Simulation summary

compound  space group  system  functional  remark  result
gallium nitride GaN  -  interstitial hydrogen (Hᵢ), net spin 1 μB at charge 0 and 0 μB at charge -1  r2SCAN meta-GGA  one charge is never the lowest (negative U)  total mass-weighted distortion ΔQ (0/-1) 2.10 amu^½ Å; maximum atomic displacement between charge states 0 and -1 0.19 Å
the aqueous equilibrium [Ce(OH)3(H2O)4]⁺ ⇌ [Ce(OH)4(H2O)2] + H2O + H⁺  -  -  r2SCAN-D4/SMD//B3LYP-D4 with no outer waters and a literature proton hydration energy  the same calculation in ωB97M-V/SMD missed its lab check; the method's mean absolute error on like measurements is 4.0 log units  acidity constant pK_a at 25 °C 6.5
L21 Ni₂TaGa  -  r2SCAN structure  DFT (PBEsol)  the lattice has imaginary phonons at 295 K in one or more functionals  ρλ at constant λ 12.3 ×10⁻¹⁶ Ω m²
F atom loss on electron ionization of gaseous (CF₃CO)₂O leaving a rearranged CF₃C(O)OC(O)CF₂⁺ cation and 2 free electrons  -  parent molecule: trifluoroacetic anhydride  B2GP-PLYP-D3(BJ)//ωB97X-D3(BJ)  this method's mean absolute error is over its lab check's limit  thermodynamic threshold energy at 0 K 12.95 eV
amorphous Al₂O₃ bearing 7.2 OH groups per square nanometer  -  surface O atom (bonded to 3 Al; 3.0 Å below the adsorbate-free surface's top heavy atom) beside intact adsorbed Si(nPr)Cl3, coverage 0.90 per nm²  PBEsol ΔSCF on r2SCAN+rVV10 geometries  its lab check passed, but had no case like this; one small patch, and a learned potential made the glass; the surface is metastable, as it has a lower form; at best metastable, as a reacted form is lower; a bond of the surface opens  binding energy Eb of the oxygen 1s level with respect to the vacuum level of the surface without adsorbates (calibrated to one measured line) 535.67 eV; ΔBE(O 1s) vs. the substrate peak -0.37 eV
Cu₂O(100) with 5.6 bridging OH/nm² (model of native copper oxide)  -  reaction O-H* + RuO4 → O-RuO3(OH)*, 1.43 nm² cell, gas at 10 Pa  transition-state theory on optB88-vdW//r2SCAN+rVV10  r2SCAN+rVV10 missed its lab check on sticking probabilities; a lower path may exist; a structure isn't fully relaxed; its electronic state is in doubt; the path was followed in a higher electronic state  log10 kr (reverse reaction, kr in s⁻¹) at 250 °C 8.5
amorphous indium gallium zinc oxide with an atomic ratio of In:Ga:Zn = 5:1:3  -  12 O atoms (those within 4 Å of the defect) at an O vacancy (charge +2; the missing O was bonded to 2 In, 1 Ga and 1 Zn; nearest metals In at 2.3 Å, In at 2.3 Å, Zn at 2.5 Å, Ga at 2.9 Å and In at 3.3 Å)  r2SCAN meta-GGA  not checked against measurements; a learned potential made the glass; the structure isn't a minimum in HSE06; includes a lasting rearrangement of the glass; without the cell's charged background, about 0.2 eV higher per unit of positive charge  mean initial-state O 1s core-level shift (CLS) in binding energy vs. the same atoms without the defect 0.09 eV
halfway point of the 1/2[11̄1](110) slip path in a random bcc W₀.₇₅V₀.₂₅ alloy  -  without segregation  RPBE on r2SCAN geometries  not checked against measurements  generalized stacking fault energy per unit area 1655 mJ/m²
fluorine substituting for oxygen in amorphous indium gallium zinc oxide (In:Ga:Zn = 3:1:1)  -  at an O site originally bonded to Ga at 1.83 Å, In at 2.07 Å, In at 2.20 Å, Fermi level at the conduction band minimum, against ½F2 and ½O2  HSE06 (relaxed in HSE06)  a learned potential made the glass; not checked against measurements; one site in one model  E_form, charge state +1 -1.08 eV
a-Si₃N₄ with 4.3 NH₂/nm² and 4.3 NH/nm²  -  reaction N-H* + Ru(EtCp)2 → N-Ru(EtCp)* + EtCpH (Ru(EtCp)2 = bis(ethylcyclopentadienyl)ruthenium) at a full inhibitor layer of acetylacetone (enol) (bound by Hacac + NH2* → C5H7O2* + NH3; 3.4 per nm²), 1.16 nm² cell, gas at 10 Pa  transition-state theory on ωB97M-V//r2SCAN+rVV10  not checked against measurements; from a constrained structure, not a true saddle; its edge-sharing tetrahedra may be unusually reactive; one patch of a glass that a learned potential made; the final products' energy is unknown; the slab has a lower form; with estimated vibrations  base-10 logarithm of the per-site net rate in s⁻¹ at 150 °C, assuming no competing reactions -71.3; base-10 logarithm of the per-site net rate in s⁻¹ at 250 °C, assuming no competing reactions -57.9; base-10 logarithm of the per-site net rate in s⁻¹ at 350 °C, assuming no competing reactions -48.9
hydroxylated monoclinic HfO2(-111), with 2.3 terminal OH and 2.3 bridging OH per nm²  -  Zr atom (in Cl3Zr; bonded to 3 Cl, and to 3 O of the surface) of reacted ZrCl4 (split into Cl3Zr (on Hf and O) and Cl (on Hf)), coverage 0.76 per nm²  r2SCAN+rVV10  other products may be lower  d_min(Zr–Cl) 2.36 Å; largest bonded Zr–Cl distance 2.57 Å; shortest Zr(adsorbate)–O(surface) bond length 2.01 Å; distance from Zr to the farthest surface O atom bonded to it 2.24 Å; height above the topmost non-hydrogen atom of the adsorbate-free surface 0.4 Å
SiBrCH₃* → CH₃* + SiBr* on the Si-terminated TiSi(210) surface (b < c < a)  -  -  r2SCAN+rVV10//rev-vdW-DF2  the same calculation in rev-vdW-DF2 missed its lab check  activation energy (Ea) relative to the adsorbed reactant state 1.42 eV
K_ad on free-standing ML GaS  -  -  HSE06 hybrid DFT  such sites, shapes and spins missed their lab check  spin magnetic moment per supercell, charge state +1 0.0 Bohr magnetons; separation between the K atom and its closest neighbour, S, for q = +1 3.28 Å; height of the K atom above the outermost atomic plane (q = +1) 2.54 Å; Bader net charge on potassium in charge state +1 0.92 e; spin magnetic moment per supercell, charge state 0 1 Bohr magnetons; separation between the K atom and its closest neighbour, S, for q = 0 3.12 Å
reaction Ni(CH2CHCH2)(Cp)* → Ni(CH2CHCH2)* + (Cp)* on Ni/Si-terminated NiSi(111)  -  -  harmonic transition-state theory on optB88-vdW//rev-vdW-DF2  the same calculation in rev-vdW-DF2 missed its lab check on barriers; DFT didn't follow the whole path  log10 of the forward rate constant in s⁻¹ at 200 °C 9.0; log10 of the forward rate constant in s⁻¹ at 300 °C 9.7; log10 of the forward rate constant in s⁻¹ at 400 °C 10.2; log10(k_rev/s⁻¹) at 300 °C, per site at unit coverages -8.7; log10 of the reaction probability per incident gas molecule at 300 °C 0.0
gaseous Ta(CH3)F4  -  -  ωB97X-D3(BJ)  -  permanent electric dipole moment (μ) 1.78 D
Al₂O₃ on a 4H-SiC(0001) substrate  -  C atom (bonded to 3 Si at 1.82 to 1.85 Å and 1 Al at 2.33 Å; 0.0 Å from the defect's centre; 0.9 Å into the 4H-SiC from the interface at the C face (000-1) of 4H-SiC) at a C dangling bond (backed by three Si) (charge -1; 0.9 Å into the 4H-SiC from the interface at the C face (000-1) of 4H-SiC) in a stack  HSE06 hybrid DFT  one small model of the interface  ground-state IAO charge of C -1.11 e
gaseous Ir(C4H6)⁺  -  singlet, cation of: (butadiene)iridium  ωB97X-D3(BJ)  -  ZPVE 2.445 eV
interstitial O in non-crystalline InGaZnO₄  -  at a site where it rests at charge 0 as a peroxide ion, with O bonded to Zn at 1.94 Å, In at 2.19 Å, and O bonded to In at 2.16 Å, In at 2.20 Å, In at 2.30 Å  HSE06 (relaxed in HSE06)  a learned potential made the glass; not checked against measurements, and a related check on crystals missed; one site in one model  effective electron–electron correlation energy U -0.55 eV
CNH₂ adsorbate on RuAl(100), Al-terminated  -  -  rev-vdW-DF2  -  d(C_ads–Al_surf), shortest 1.96 Å; d(C_ads–Ru_surf), shortest 2.42 Å; d(N_ads–Al_surf), shortest 2.04 Å; length of the C–N bond in the adsorbed state 1.52 Å; longest N–H bond in the adsorbed species 1.03 Å
hexafluoroacetylacetone (enol) adsorbed on bare W(110)  -  coverage 0.88 per nm², intact  r2SCAN+rVV10  -  Bader charge on the adsorbate (net, positive for electron loss) -1.67 e; ΔΦ -0.02 eV
amorphous indium gallium zinc oxide with an atomic ratio of In:Ga:Zn = 1:4:1  -  Ga atom (bonded to 4 O; 3.41 Å from the defect) at an O vacancy holding two H (charge 0; as two H on metals; the missing O was bonded to 3 Ga; nearest metals Ga at 1.8 Å, Ga at 2.0 Å, Ga at 2.4 Å, Ga at 2.8 Å and Zn at 3.2 Å)  r2SCAN meta-GGA  not checked against measurements; a learned potential made the glass; with the core hole its sign may differ  initial-state Ga 1s core-level shift (CLS) from the mean Ga binding energy in the defect-free film 0.17 eV; initial-state gallium 1s core-electron binding energy minus that of the same atom without the defect 0.00 eV
an adlayer of PF3 on Ru/Si-terminated CsCl-type RuSi(110)  -  0.97 nm² cell  harmonic free energies on RPBE//rev-vdW-DF2  not checked against measurements; rough, and ignores reactions  equilibrium adsorbate coverage at 200 °C, p(PF₃) = 10 Pa 0.0 per nm²; equilibrium adsorbate coverage at 300 °C, p(PF₃) = 10 Pa 0.0 per nm²; equilibrium adsorbate coverage at 400 °C, p(PF₃) = 10 Pa 0.0 per nm²
isolated neutral Kr–Ag atom pair  -  lowest electronic state found, relative to the separate atoms  scalar-relativistic ωB97M-V  not checked against measurements  two-body interaction energy at 0.3 Å separation 10187.5 eV; two-body interaction energy at 0.35 Å separation 6895.7 eV; two-body interaction energy at 0.4 Å separation 4898.5 eV; two-body interaction energy at 0.45 Å separation 3452.3 eV; two-body interaction energy at 0.5 Å separation 2479.4 eV; two-body interaction energy at 0.6 Å separation 1390.6 eV
amorphous indium-zinc oxide (1:3 In:Zn)  -  O atom (bonded to 2 In and 2 Zn; 3.10 Å from the defect) at an O vacancy (charge +2; the missing O was bonded to 1 In and 3 Zn; nearest metals Zn at 2.0 Å, Zn at 2.3 Å, In at 2.6 Å, Zn at 2.7 Å and Zn at 3.3 Å)  HSE06 on r2SCAN geometries  such values missed their lab check; a learned potential made the glass  C_Q(¹⁷O) 1.38 MHz
Pt(111) with 5.6 Cl/nm² on the terrace  -  etch step *PtCl + *Cl → PtCl2(g) (the Pt is an adatom, and takes Cl from the terrace), 1.07 nm² cell  rev-vdW-DF2//r2SCAN+rVV10  not checked against measurements; its electronic state is in doubt  reaction energy excluding product desorption -0.11 eV; reaction energy to the adsorbed product in its lowest form found -0.39 eV
wz-ZnO with Ti and compensating vacancies on 2.08% and 2.08% of the cation lattice sites, respectively  -  stress-free, one quasi-random Zn46TiO48 cell, single domain  DFT-LDA  not checked against measurements  elastic modulus C11 203 GPa; elastic modulus C12 126 GPa; elastic modulus C13 113 GPa; elastic modulus C33 219 GPa; elastic modulus C44 36 GPa
Rh(001)/w-AlN(0001)/Rh(001) capacitor in short circuit  -  8 cation planes thick, fcc Rh strained to fit the film, abrupt single-domain model  TASK on r2SCAN+rVV10 geometries  the same calculation in HSE06 missed its lab check  electron SBH at the interface on the tail side of the polarization vector 4.17 eV; electron Schottky barrier height with polarization pointing toward the interface 4.10 eV; hole Schottky barrier height with polarization pointing away from the interface 1.84 eV; Schottky barrier for holes ΦBp (P toward the contact) 1.92 eV
wurtzite AlN  P63mc  interstitial O, charge -2  HSE06 hybrid DFT  -  on-site force constant of O along the softest direction 15.6 eV/Å²; intermediate principal value of the onsite force-constant tensor Φii of the oxygen atom 26.3 eV/Å²; on-site force constant of O along the stiffest direction 26.3 eV/Å²
indium arsenide InAs  -  -  DFT (PBEsol)  the host's gap nearly or wholly closes in this functional  In self-force constant (same in all directions) 7.9 eV/Å²
alpha-quartz SiO2  P3221  Mg on Si's site next to N on O's site, charge +2, C1 symmetry, local vibrational mode: the only one, mainly a stretch of O-N  HSE06 at r2SCAN's lattice  its lab check passed, but had no case like this; may lie within the host's longitudinal optical band  mode frequency (harmonic) 1263 cm-1
bare silicon (001) wafer surface, 2×1 reconstructed  -  reaction BH3(g) → BH2* + H* (dissociative adsorption; BH2 goes to the As atom and H to the Si atom) at the two atoms of one dimer (bare Si and bare As), 2.36 nm² cell  HSE06-D3(BJ)//r2SCAN+rVV10  r2SCAN+rVV10 missed its lab check on barriers; a barrierless path may exist; a higher saddle may lie on the way; its electronic state is in doubt; the saddle may be that of another motion  transition state energy with respect to the isolated reactants -0.90 eV
conversion of adsorbed MoCl₅ and adsorbed aluminum into adsorbed MoCl₄ and adsorbed AlCl on Mo(111)  -  -  r2SCAN+rVV10//rev-vdW-DF2  this method puts whole depositions too far uphill  reaction energy relative to isolated adsorbed species, without coadsorbate interactions -0.23 eV